First-principles data

MgCd5O6 in P31m by BLYP => computed energy gap 0.32 eV
CaPbB4C4 in I422 by PBE => computed energy gap 0.30 eV
tetragonal ZrTi2N2O(110) surface in No. 107, 6.6 Å thin film by revPBE => computed energy gap 0.00 eV
cubic NbNi2Al in No. 225 by PBEsol => computed energy gap 0.00 eV; vs observed: band gap 0 eV (Heusler, a metal, no gap)